First-principles data

ZrSi (zirconium monosilicide) (Cmcm) was studied in DFT-r2SCAN, where its formation energy per atom equals -0.93 eV/atom. In the lab, ZrSi (phase not stated) shows a formation enthalpy of -160 kJ/mol.
Within DFT-r2SCAN, Cd2SiSeF6 (I-42d) is found to have a formation energy per atom of -2.60 eV/atom.
A (1 0 0)-oriented surface of Ta3W5Mo4 (C2/m) was studied in DFT-r2SCAN, where its γ_surf equals 3.55 J m-2.
An antimony dopant on a tellurium site (Sb_Te) in ordered CdTe0.8Se0.2 (P3m1) was studied in the study of a defect (r2SCAN+rVV10, along one configuration coordinate), where its total Huang-Rhys (HR) factor of the defect centre equals 9.6 and its RT width of the acceptor PL band equals 0.23 eV.
Within DFT-HSE06, CsGaH2 (Cmcm) is found to have a calculated minimum direct band gap of 1.57 eV and a calculated band gap with SOC of 1.49 eV.
CuBeP (P4/nmm) was studied in DFT-r2SCAN, where its formation energy per atom equals -0.22 eV/atom.
WSiO5 (P4/n) was studied in r2SCAN+U, where its modulus of elasticity in shear equals 55 GPa and its E-modulus equals 122 GPa.
Sc2Se2S (Fddd) was studied in DFT-r2SCAN, where its theoretical density equals 4.00 g/cm^3, its E_hull (compound itself excluded from the hull) equals 5 meV atom⁻¹ and its atomization energy per atom equals 5.25 eV/atom.
Mg7Cd8SnSi16P32 (P2) was studied in HSEsol, where its cell volume per atom equals 20.7 Å³/atom.
CdBeTe2 (Pmc21) was studied in DFT-HSE06, where its calculated minimum direct band gap equals 2.46 eV.
Within DFT-r2SCAN, Fe2NiAl3 (P2/m) is found to have a largest atom-resolved magnetic moment of 2.01 μ_B, a μ_0M_s of 0.00 T, a spin polarization ratio at the Fermi energy (absolute value) of 0.00 % and an energy change from FM to the most stable non-FM ordering of -32 meV per magnetic atom.
The hydrogen interstitial (H_i) in Cu2GaAlTe4 (Pmn2_1) was studied in the study of a defect (r2SCAN+rVV10, against HSE06's band edges), where its mid-gap defect formation energy in the most favourable chemical-potential limit equals 1.63 eV.